V2CSb (space group P63/mmc); r2SCAN; DOS near E_F (about ±0.2 eV) 0.934 states/eV per atom; G_VRH 48.14 GPa; Hill-averaged Young's modulus 130.7 GPa; second-order elastic constant C11 243.2 GPa; second-order elastic constant C12 145.2 GPa; second-order elastic constant C13 91.38 GPa
Au3 Cu1 La2 Sn4 (space group P-4m2), -1.6% biaxial strain in the (110) plane; PBEsol; DOS near E_F (about ±0.2 eV) 0.384 states/eV per atom; total energy per atom referenced to zero strain 5.423 meV atom⁻¹; mean in-plane stress (negative in compression) -2.247 GPa